Computed values

[r²SCAN] Ca2ZrPd9 (P4/mmm): mean Bader charge on calcium atoms = 1.33 e, mean Bader charge on zirconium atoms = 1.83 e, mean Bader charge on palladium atoms = -0.50 e
[r²SCAN] Y2Ga2Te (R-3m): yttrium 4d density of states at the Fermi energy per eV per yttrium atom = 0.28, gallium 4s density of states at the Fermi energy per eV per gallium atom = 0.006, gallium 4p density of states at the Fermi energy per eV per gallium atom = 0.071, tellurium 5s density of states at the Fermi energy per eV per tellurium atom = 0.001, tellurium 5p density of states at the Fermi energy per eV per tellurium atom = 0.050
[r²SCAN] ScMg2Ni (I4/mmm): shortest Sc–Ni bond length = 2.64 angstrom, shortest Mg–Ni bond length = 2.72 angstrom, nearest-neighbour Mg–Mg distance = 3.15 angstrom
[r²SCAN+rVV10] Na2Ge(OH)6 (R-3): cell volume per atom = 8.3 Å3/atom
[r²SCAN] Sc3Ag8 (#12): bare intraband plasma frequency ħω_p = 3.65 eV, smallest eigenvalue of the unscreened plasma frequency tensor = 2.54 eV, energy of the lowest plasmon mode = 9.71 eV, plasmonic quality factor −ε_1/ε_2 at 633 nm = 0.17, opaque-surface solar absorptance α_sol = 42 %, fraction of daylight transmitted by a 10-nm-thick film = 32 %
[r²SCAN] eta-carbide W4Ni2C: mean Bader charge on tungsten atoms = 0.71 e, mean Bader charge on nickel atoms = -0.51 e, mean Bader charge on carbon atoms = -1.82 e
[r²SCAN+rVV10] Pd2Bi5 (#15): N(E_F) with SOC = 0.40 per eV per atom
[r²SCAN] LaMgB12 (#123): elastic stiffness C11 = 453 GPa, elastic stiffness C12 = 27.8 GPa, elastic stiffness C13 = 25.3 GPa, elastic stiffness C33 = 438 GPa, elastic stiffness C44 = 11.4 GPa, elastic stiffness C66 = 41.2 GPa